DFT results

crystal; case; theory; remark; result
indium zinc oxide (amorphous, 5 In per 1 Zn); "In atom (bonded to 5 O; 3.88 Å from the defect) at an O vacancy with one H 2.8 Å away (charge -1; as H on metal; the missing O was bonded to 2 In and 1 Zn; the metals nearest to the vacant site are In at 1.8 Å, Zn at 1.9 Å, In at 2.5 Å, Zn at 2.7 Å and In at 3.6 Å)"; r2SCAN; "such values missed their lab check, which had only other elements; a learned potential made the glass; it may ionize in a larger cell; metals trap two of the electrons, and in HSE06 such forms are almost never as stable as charge +1"; "¹¹⁵In quadrupole coupling C_Q (eQV_zz/h) 233 MHz; asymmetry η_Q of the quadrupole coupling tensor 0.76"
indium zinc oxide (amorphous, 1 In per 1 Zn); "In atom (bonded to 5 O; 3.71 Å from the defect) at an O vacancy (charge +2; the missing O was bonded to 1 In and 3 Zn; nearest metals In at 1.9 Å, Zn at 2.2 Å, Zn at 2.6 Å, Zn at 3.0 Å and Zn at 3.3 Å)"; LAK on r²SCAN geometries; "such values missed their lab check, which had only other elements; a learned potential made the glass; includes a lasting rearrangement of the glass"; ¹¹⁵In quadrupole coupling C_Q (eQV_zz/h) 141 MHz
a-In–Ga–Zn–O with cation ratio In:Ga:Zn = 3:1:2; "In atom (bonded to 5 O; 3.98 Å from the defect) at an O vacancy holding one H (charge -1; as H on metal; the missing O was bonded to 1 In and 3 Zn; nearest metals Zn at 1.7 Å, Zn at 1.9 Å, In at 2.0 Å, Zn at 2.1 Å and Zn at 3.3 Å)"; LAK on r²SCAN geometries; "such values missed their lab check, which had only other elements; a learned potential made the glass; it may ionize in a larger cell; metals trap two of the electrons, and in HSE06 such forms are almost never as stable as charge +1"; ¹¹⁵In quadrupole coupling C_Q (eQV_zz/h) 251 MHz
amorphous In-Ga oxide (In:Ga = 2:1); "In atom (neighbours O at 2.08, 2.18, 2.19, 2.21 and 2.27 Å; H at 1.91 Å; nearest metal Ga at 3.11 Å; 1.91 Å from the defect) at an O vacancy holding two H (charge 0; as two H on metals; the missing O was bonded to 4 In; nearest metals In at 2.2 Å, In at 2.2 Å, In at 2.3 Å, In at 2.4 Å and Ga at 3.7 Å)"; LAK on r²SCAN geometries; "such values missed their lab check, which had only other elements; a learned potential made the glass"; "¹¹⁵In quadrupole coupling C_Q (eQV_zz/h) 142 MHz; asymmetry η_Q of the quadrupole coupling tensor 0.15"